With LAK with a full core hole on r2SCAN geometries, we obtain for an O atom (neighbours Zn at 1.96 Å (which has 4 O), In at 2.10 Å (6 O), Zn at 2.14 Å (4 O), In at 2.20 Å (6 O)) in melt-quenched amorphous InGaZnO4 (quench rate 270 K/ps) (no defects, quench #6, broadening = 1 eV, energy calibrated to expt. ZnO peak) (remark: such values missed their lab check; a learned potential made the glass) an O K-edge absorption onset at a cross section of 0.25 Mb of 531.91 eV, an E_centroid (O K-edge XAS, 528–548 eV) of 538.22 eV, a 1st peak energy in O K-XANES (of 2 peaks) of 534.0 eV and an O K-edge NEXAFS peak energy (2nd peak out of 2) of 537.7 eV.